Simulation summary

With r2SCAN+rVV10, we obtain for K3CeY2Se6 (space group C2/m) (at 300 K) a median group velocity of heat-carrying phonons along the direction of highest thermal conductivity of 1.5 km s⁻¹ and a median phonon lifetime (heat-carrying modes, κ_max direction) of 11 ps. Calculations on Li3B7O12 (space group P-1, triclinic) with r2SCAN meta-GGA yield a high-frequency dielectric constant of 2.45, an ε_ion of 3.09, a refractive index (RI) of 1.56, a birefringence Δn of 0.050, a R (below Eg) of 0.048 and an electronic polarizability of 16.0 Å³ per formula unit. Calculations on CdZnSeS (space group R3m) with r2SCAN meta-GGA (remark: signs depend on the cell's orientation) yield a second-order NLO tensor element d33 of 39.7 pm/V, a second-order NLO tensor element d22 of -9.46 pm/V and a second-order NLO tensor element d31 of -1.36 pm/V. With r2SCAN with spin–orbit coupling, we obtain for electrons in Sb2Se2S (space group R3m) (remark: The undoped crystal's own electrons and holes change the coefficient by 10 μV/K or more up to 10¹⁸ per cm³ at 600 K and up to 10¹⁹ at 900 K, and the second set's often at heavier doping and lower temperature too. Those values hang on the gap, and on giving electrons and holes the same relaxation time. r2SCAN usually makes a gap too narrow. HSE06 gives these bands a gap of 0.55 eV) a Seebeck coefficient S at T = 600 K and doping concentration 1e+18 cm⁻³ of -266 μV/K, a Seebeck coefficient S at T = 600 K and doping concentration 1e+19 cm⁻³ of -261 μV/K and a Seebeck coefficient S at T = 600 K and doping concentration 1e+20 cm⁻³ of -115 μV/K. With r2SCAN with spin–orbit coupling, we obtain for electrons in ZnBeSe2 (space group I-42d, tetragonal) a Seebeck coefficient S at T = 300 K and doping concentration 1e+18 cm⁻³ of -402 μV/K, a Seebeck coefficient S at T = 300 K and doping concentration 1e+19 cm⁻³ of -215 μV/K, a Seebeck coefficient S at T = 300 K and doping concentration 1e+20 cm⁻³ of -77 μV/K and a Seebeck coefficient S at T = 300 K and doping concentration 1e+21 cm⁻³ of -35 μV/K. With HSE06 with spin–orbit coupling, we obtain for Ag2BiO3 (space group Pnn2) an intrinsic S at 900 K of 436 μV/K. With r2SCAN meta-GGA, we obtain for the Si 2p core level of beta-Si3N4 (reference: silicon, in space group 227) a binding energy relative to the valence band maximum of 100.44 eV, a shift in binding energy of 1.65 eV, an initial-state contribution to the core-level shift of 0.05 eV and a core-hole screening contribution to the binding energy shift of 1.60 eV. Calculations on ordered Hf0.875Zr0.125O2 (space group P1, triclinic) with r2SCAN meta-GGA (remark: without LO-TO splitting) yield a top zone-centre optical mode of 739 1/cm. With r2SCAN with spin–orbit coupling, we obtain for holes in Na2Zn2Si2O7 (space group Ama2, orthorhombic) a maximum PF/τ at 300 K of 14 ×10¹⁰ W/(m K² s), a maximum PF/τ at 600 K of 18 ×10¹⁰ W/(m K² s) and a maximum PF/τ at 900 K of 19 ×10¹⁰ W/(m K² s). With r2SCAN meta-GGA, we obtain for ZnCrTeO6 (space group P-31c) a magnetic moment of 0.2 Bohr magnetons per atom. With r2SCAN+U and HSE06, we obtain for MnGaO3 (space group Cmcm, orthorhombic) an ωLO,max of 759 1/cm. Calculations on stannite Cu2HgSiTe4 (space group I-42m, tetragonal) with r2SCAN+rVV10 yield a root mean square atomic displacement (Cu, ∥ c, 298 K) of 0.138 Å, an rms thermal displacement of Cu atoms normal to the c axis at 298 K of 0.131 Å, a root mean square atomic displacement (Hg, ∥ c, 298 K) of 0.153 Å, an rms thermal displacement of Hg atoms normal to the c axis at 298 K of 0.148 Å, a root mean square atomic displacement (Si, ∥ c, 298 K) of 0.099 Å and an rms thermal displacement of Si atoms normal to the c axis at 298 K of 0.102 Å. Calculations on YCu2Si2 (space group I4/mmm) with r2SCAN meta-GGA yield a critical temperature Tc (Coulomb pseudopotential μ* = 0.10) of 0.00 K and a critical temperature Tc (Coulomb pseudopotential μ* = 0.16) of 0.00 K. With HSE06 with spin–orbit coupling, we obtain for YInS2 (space group R3m) an a-axis electrical conductivity per relaxation time σ/τ of the undoped material at 900 K of 0.00087 ×10¹⁸ per Ω m s and an undoped electrical conductivity over relaxation time along the c axis at 900 K of 0.0016 ×10¹⁸ per Ω m s. Calculations on C7H7CaNO6 (space group C2/c) with r2SCAN+rVV10 yield a centroid of the Ca-projected phonon DOS of 223 1/cm, a centroid of the C-projected phonon DOS of 905 1/cm, a centroid of the O-projected phonon DOS of 450 1/cm, a centroid of the N-projected phonon DOS of 716 1/cm and a centroid of the H-projected phonon DOS of 1687 1/cm. Calculations on AgGaTe2 (space group P-4m2, tetragonal) with HSE06 with spin–orbit coupling yield an a-axis electrical conductivity per relaxation time σ/τ of the undoped material at 300 K of 0.0014 ×10¹⁸ per Ω m s, an a-axis electrical conductivity per relaxation time σ/τ of the undoped material at 600 K of 0.089 ×10¹⁸ per Ω m s, an a-axis electrical conductivity per relaxation time σ/τ of the undoped material at 900 K of 0.52 ×10¹⁸ per Ω m s, an undoped electrical conductivity over relaxation time along the c axis at 300 K of 0.00084 ×10¹⁸ per Ω m s, an undoped electrical conductivity over relaxation time along the c axis at 600 K of 0.064 ×10¹⁸ per Ω m s and an undoped electrical conductivity over relaxation time along the c axis at 900 K of 0.40 ×10¹⁸ per Ω m s.